Calculated properties

Within r2SCAN+rVV10, VTcCl6 [P31m] is found to have a net spin moment of 0.00 μ_B/atom.
Within GGA-PBE, rhombohedral Hf₇Os₄Ir₅Sn₄ [R3m, rhombohedral] is found to have a net spin moment of 0.00 μ_B/atom.
Gd2Pd4InSn [P4/mmm] was studied in GGA-PBE, where its net spin moment equals 0.00 μ_B/atom.
Within HSE, Tl2CdF4 [I4/mmm] is found to have a computed direct band gap of 4.92 eV, a ρ of 7.22 g/cc and an energy relative to competing phases of 21 meV per atom.
huntite-type GdFe₃(BO₃)₄ was studied in r2SCAN+U, where its computed direct band gap equals 2.69 eV.
Within GGA-PBE, orthorhombic UPt₂ [Cmcm, orthorhombic] is found to have a highest magnetic moment on any atom of 1.40 μ_B, a magnetization of 0.00 T, an abs((N_↑ − N_↓)/(N_↑ + N_↓)) at EF of 0.0 % and an energetic preference for ferromagnetism over the lowest-lying alternative ordering of -26 meV per magnetic atom.
orthorhombic EuAu₂ [Imma, orthorhombic] was studied in GGA-PBE, where its ρ equals 12.55 g/cc, its energy relative to competing phases equals -91 meV per atom, its cohesion energy equals 3.45 eV/atom and its total DOS at the Fermi energy equals 0.52 per eV per atom.
rhombohedral MoSiTe₃ [R3̄, rhombohedral] was studied in r2SCAN+rVV10, where its ΔHf equals -0.13 eV/atom.
monoclinic KFeIr₂O₈ [P2/c, monoclinic] was studied in r2SCAN+U, where its ρ equals 6.65 g/cc and its energy relative to competing phases equals 54 meV per atom.
orthorhombic Li₂AuAs [Cmcm, orthorhombic] was studied in r²SCAN, where its computed band gap Eg equals 0.00 eV.
Within HSEsol, CdGa2Te4 [I-42m] is found to have a computed band gap Eg of 1.20 eV.
Within r2SCAN0, monoclinic KH₂PO₃S [Cm, monoclinic] is found to have a ΔHf of -1.67 eV/atom.
Within r²SCAN, rhombohedral Zr₂Cu₆P₅ [R3̄m, rhombohedral] is found to have a volume per atom of 15.0 Å³ per atom.
Within r²SCAN, monoclinic NaLa₂BiO₆ [P2₁/c, monoclinic] is found to have a ρ of 6.85 g/cc, an energy relative to competing phases of 20 meV per atom and a cohesion energy of 5.36 eV/atom.
Within GGA-PBE, hexagonal Zr₃Fe₃Ga₂Si [P6̄2m, hexagonal] (no spin) is found to have a volume per atom of 15.4 Å³ per atom.
tetragonal Ca(O₂)₂ [I4/mcm, tetragonal] was studied in r²SCAN, where its computed direct band gap equals 0.74 eV.